Calculated properties

| Crystal | Method | Shortest distance to an Au atom at the transition state of the lowest-barrier hop [Å] | Vertical distance above the clean surface's outermost atom at the saddle of the minimum-barrier hop [Å] | q_Bader(TS), lowest-barrier hop [e] | Unsigned Hirshfeld spin moment of the adatom in the transition state for the easiest hop [Bohr magnetons] |
|---|---|---|---|---|---|
| hydrogen adatom on gold (100) | r2SCAN+rVV10 | 1.69 | 0.82 | -0.04 | 0.00 |